Formula; Space group; Theory; Result
Rh2O3(II)-type Ga2O3; -; DFT (r2SCAN); ΔE relative to C2/m 69.27 meV/atom
orthorhombic CaAu2SiSe4; I222; optB88-vdW; mean atomic volume 26 Å3/atom